| crystal | case | functional | remark | result |
|---|---|---|---|---|
| fully OH-passivated Si(111) (one group on each first-layer atom) | band of the bend of OH bonded to Si (mixed with the motion of the slab's own bonds; Si-O stretch of OH bonded to Si; 9 modes per cell), 1.2 nm² per periodic cell | rev-vdW-DF2 | not checked against measurements; an idealized termination | infrared band strength per cell for out-of-plane polarisation 300 km/mol |
| the first intermediate in the aqueous cleavage of the Hf-O bond of Hf(OH)3-OHf(OH)3 (a cluster model of HfO2) by HF2⁻ | 6 further explicit waters, etchant at 1 mol/L, a path on which the metal first binds the new group; at this point: with the bond whole and a new group other than water on the metal | ωB97M-V/SMD//B3LYP-D4 | - | Wiberg bond index (WBI) for the Hf-O bond to the departing group 0.47; IAO partial charge of the central Hf 1.74 e; IAO charge q(O) of the leaving atom -0.82 e; new-bond Hf–F Wiberg index 0.62 |